HfTi2Te6 (space group No. 162), under biaxial strain of -1% in the (0001) plane; r2SCAN+D3(BJ); softest optical mode frequency at q = 0 (negative if unstable) 70.58 cm^-1
monoclinic ZrMo2O8 (space group No. 15), uniaxially strained by -2.4% along [010]; B1WC; calculated minimum direct band gap 4.365 eV
ZrMo2AlN4 (space group No. 156); DFT-PBEsol; elastic stiffness c33 456.3 GPa; elastic stiffness c44 32.94 GPa; VRH Poisson's ratio 0.394; polycrystalline P-wave velocity 6.626 km s⁻¹; isotropic aggregate V_S 2.775 km s⁻¹; θ_D from the mean sound velocity 405.7 K
Hf2Ta3VC6 (space group No. 156); DFT (r2SCAN); formation energy -0.85 eV/atom
AgHg2AlTe4 (space group No. 121), external pressure of 3 GPa; DFT (r2SCAN); calculated electronic band gap 0.70 eV
Li4RaSb2 (space group No. 166), +1% biaxial strain in (0001), no Poisson relaxation; hybrid DFT (HSE06); average nearest-neighbor distance ⟨d_NN⟩ 2.940 Å; shortest Sb–X distance (X in the first shell) 2.810 Å; maximum distance from Sb to its first-shell neighbors 3.060 Å
Mg2STe (space group P3m1), +2.25% biaxial strain in the (0001) plane; CAM-B3LYP (remark: without LO-TO splitting); ω_max(Γ) 341 cm^-1
Cd3Se2Te (space group No. 156); Stillinger-Weber (force field) (remark: without LO-TO splitting); ω_max(Γ) 249 cm^-1
Sn3S4Se2 (space group No. 12), uniaxially strained by -4.5% along [010]; r2SCAN+D3(BJ); softest optical mode frequency at q = 0 (negative if unstable) 52.16 cm^-1
ordered Cs0.2K0.8H (space group No. 12), under biaxial strain of -0.5% in the (001) plane; DFT (LDA); atomic volume 22.0 Å³ per atom
WFe3Si2 (space group No. 123), uniaxially strained by +1.5% along [100]; DFT (r2SCAN); unit-cell edge length c 8.927 Å; ρ 10.13 g cm⁻³; average nearest-neighbor distance ⟨d_NN⟩ 2.389 Å; shortest Fe–X distance (X in the first shell) 2.333 Å; maximum distance from Fe to its first-shell neighbors 2.758 Å; mean strain normal to the load axis -0.362 %
K2ThSnSe3S (space group No. 6); DFT-PBEsol; bulk modulus K 36 GPa